First-principles data

harmonic transition-state theory on optB88-vdW//rev-vdW-DF2 run on the reaction Ti(CH3)Cl3* → Ti(CH2)Cl3* + H* on Si-terminated C54-TiSi2(111) precovered with 8.8 Si per nm², 1.36 nm² cell (remark: the same calculation in rev-vdW-DF2 missed its lab check on clean surfaces' barriers; only an estimate, as no saddle converged; may be too fast, as any rise to the separated fragments isn't counted) finished: decadic logarithm of the forward rate coefficient in s⁻¹ at 200 °C = 2.6, decadic logarithm of the forward rate coefficient in s⁻¹ at 300 °C = 4.1, decadic logarithm of the forward rate coefficient in s⁻¹ at 400 °C = 5.3, log10 of the reaction probability per gas-surface collision at 300 °C = -7.6
HSE06 on r²SCAN+rVV10 geometries run on Zn-Sn co-doped wurtzite AlN with 8.33% Zn and 8.33% Sn on the cation sites, fully relaxed Al40Zn4Sn4N48 supercell, one special quasi-random structure (remark: this method missed its lab check) finished: calculated energy band gap (counting any defect levels) = 3.51 eV
rev-vdW-DF2//r²SCAN+rVV10 run on β-ZrF4(100) with one added ZrF4 unit, reaction Zr* + F* + SiH4(g) → ZrH* + SiH3F(g) at the added Zr atom (originally bonded to 6 F), 1.54 nm² surface cell (remark: not checked against measurements) finished: ΔE of ligand uptake = 1.04 eV
DFT-HSE06 run on β-Ga2O3 (space group C2/m), N on O's site next to a vacancy of O, on the O site with 4 Ga neighbours at a mean 2.01 Å and the O site with 3 Ga neighbours at a mean 1.87 Å, net spin 1 μB at charge 0 and 0 μB at charge -1, in a metastable form at charge 0 (remark: one charge is never the lowest (negative U); the host also self-traps holes; such energies were too low in their lab check) finished: vertical PL energy, valence band hole captured by the defect at q = -1 = 1.08 eV, vertical photoionization energy for hole emission from charge state 0 = 3.67 eV
DFT-r2SCAN run on C (space group Fd-3m), Mg on C's site next to interstitial H, net spin 1 μB at charge 0 and 0 μB at charge -1 (remark: this method missed its lab check) finished: acceptor level (-1/0) above Ev = 1.66 eV, acceptor level (-1/0) below Ec = 2.70 eV
DFT-r2SCAN run on zinc-blende ZnS (space group F-43m), nitrogen replacing sulfur, total spin moment of 1 μB in the +2 charge state and 0 μB in the +1 charge state (remark: it has rearranged away from the named sites; one charge would lose its carrier to a band; from an extrapolated curve; such values missed their lab check) finished: E_rel (q = +2, from the q = +1 geometry) = 0.57 eV, electron–phonon coupling strength (Huang–Rhys factor) in charge state +2, from the geometry of charge state +1 = 39
r²SCAN on r²SCAN+rVV10 geometries run on bare, unpassivated NiSi(010) (space group No. 62, Pnma setting, b shortest), C atom (bonded to 3 H and N; one of 8 alike) of intact adsorbed Zr(NMe2)4, coverage 0.44 × 10¹⁴ cm⁻² (remark: the thin slab distorts; the surface is metastable, as it has a lower form; partly dissociated, with a bond stretched by over 18%) finished: Bader atomic charge q(C) in the electronic ground state = 0.35 e, initial-state ΔBE(C 1s) range across like atoms (max − min) = 0.44 eV
r²SCAN on HSE06 geometries run on hafnium dioxide (HfO2) (space group Pca21), fluorine-titanium pair (F_O–Ti_Hf), charge +2, spin 1/2, on the O site with 3 Hf at a mean 2.10 Å, about C1 symmetry, nucleus: O with 3 Hf at 2.05 to 2.17 Å, 2.78 Å from the atom with the most spin (remark: the electron may be partly the host's own) finished: e²qQ/h for ¹⁷O = 0.92 MHz, spin-up minus spin-down electron count in the atom's Voronoi cell = 0.035 electrons
DFT-HSE06 run on 4H-carborundum (space group P63mc), aluminum-oxygen pair (Al_Si–O_C), lowest formation energy configuration for each q (remark: not checked against measurements) finished: relaxation volume in charge state 0 = 4.3 Å3, slope of the defect formation energy versus biaxial strain in the (001) plane (tensile positive) for charge state 0 = -144 meV/%, strain derivative of the defect formation energy for uniaxial stress along [100] (tensile strain positive), charge state 0, minimum over defect orientations = -110 meV/%, maximum ∂E_form/∂ε over orientations, uniaxial tension along [100] with lateral relaxation, charge state 0 = 0 meV/%
rev-vdW-DF2//r²SCAN+rVV10 run on amorphous SiO2 surface with 4.1 OH nm⁻², etch step (*O)SiF3 + HF(g) → *OH + SiF4(g) (HF breaking the last Si-O back bond; once the site has reacted with 2 HF), four-coordinate silicon site, initial bond distances 1.56, 1.57 and 1.57 Å to fluorine and 1.60 Å to oxygen, 1.45 nm² cell (remark: not checked against measurements; one patch of a glass that a learned potential made; one site of one small amorphous model; the surface is metastable, as it has a lower form) finished: E_ads of the reactant prior to reaction (more negative = stronger binding) = -0.58 eV
DD-r²SCAN run on zirconium orthosilicate (ZrSiO4) (space group I41/amd), oxygen monovacancy, μ_tot(q = -1) = 1 μB, μ_tot(q = -2) = 0 μB, q = -1 in a metastable atomic configuration (remark: the spin is unsure; a lower electronic state was found; such barriers missed their lab check, and real ones can be far lower) finished: classical barrier for electron capture at charge state -1 (configuration-coordinate diagram) = 0.00 eV, Marcus barrier height for electron trapping at the defect with charge -1 = 0.00 eV
PBEsol ΔSCF on r²SCAN geometries run on wurtzite gallium(III) nitride (space group P63mc), beryllium-phosphorus pair (Be_Ga–P_N), charge +1, atom: Be with 3 N at 1.68 to 1.73 Å and 1 P at 2.14 Å, part of the defect (remark: such values missed their lab check, which had only other elements) finished: Be 1s core-level binding energy shift relative to substitutional Be on the Ga site in charge state -1 = 0.66 eV
harmonic transition-state theory on optB88-vdW//rev-vdW-DF2 run on surface reaction Si2H6* → SiH3SiH2* + H* on silicon-terminated Mo3Si(110) precovered with 3.7 N(CH3)2/nm², surface cell area 1.35 nm² (remark: the same calculation in rev-vdW-DF2 missed its lab check on clean surfaces' barriers; the layer rearranges into a higher form than its reference, and a lower one may exist; an adsorbate has partly split; the saddle has no imaginary mode on a rigid slab; the search may have missed a lower arrangement of the layer) finished: log10 of the backward rate constant in site⁻¹ s⁻¹ at 300 °C and unit coverages = 9.1
PBE0-D3(BJ)//ωB97X-D3(BJ) run on the gas-phase ion-pair formation e⁻ + NbPhF4 → NbF4⁻ + Ph⁺ + e⁻ (remark: not checked against measurements) finished: thermodynamic threshold energy at 0 K = 9.63 eV
ωB97M-V/SMD//B3LYP-D4 run on intermediate, Zr-N cleavage in ZrF3-NH2 by HF (aq), oxidized Zr-nitride surface cluster model, 3 further explicit waters, etchant at 1 mol/L, a path on which the metal first binds the new group; at this point: with the bond whole and a new group other than water on the metal finished: Wiberg index of the scissile Zr–N bond to the leaving group = 0.34, IAO-derived charge of the zirconium center = 1.91 e, partial charge on the leaving nitrogen from intrinsic atomic orbital analysis = -0.81 e, WBI of the newly formed Zr–O bond = 0.37
DFT-HSE06 run on ordered Mg0.75Cd0.25Te (space group P-43m), molybdenum interstitial defect, alloy with ordered site occupancies (remark: a lower state may be missing; a further charge may be stable; this method missed its lab check) finished: most positive thermodynamically stable charge state = 3 e, lowest value of q among the stable charge states = 0.00 e